First-principles data

a-InGaZnO (In:Ga:Zn = 3:1:1), hydroxyl's O at interstitial H (charge +1); r2SCAN with a full core hole (remark: such values missed their lab check; a learned potential made the glass; some sites include a lasting rearrangement of the glass); shift of the centroid of the O K-edge absorption (relative to the same atom without the defect, mean over 16 sites): 0.97 eV; shift of the centroid of the O K-edge absorption (relative to the same atom without the defect, lowest of 16 sites): 0.65 eV; shift of the centroid of the O K-edge absorption (relative to the same atom without the defect, highest of 16 sites): 1.26 eV; scatter (1σ) of the shift of the centroid of the O K-edge absorption (over 16 sites): 0.18 eV
amorphous InGaZnO4 (cooled at 270 K/ps), O atom (of those within 4 Å) whose 1s level changes most at an O vacancy (charge 0); LAK with a full core hole on r2SCAN geometries (remark: such values missed their lab check; a learned potential made the glass; some sites aren't minima in HSE06; some sites include a lasting rearrangement of the glass); shift of the centroid of the O K-edge absorption (relative to the same atom without the defect, mean over 16 sites): -0.05 eV; shift of the centroid of the O K-edge absorption (relative to the same atom without the defect, lowest of 16 sites): -0.42 eV; shift of the centroid of the O K-edge absorption (relative to the same atom without the defect, highest of 16 sites): 0.27 eV; scatter (1σ) of the shift of the centroid of the O K-edge absorption (over 16 sites): 0.18 eV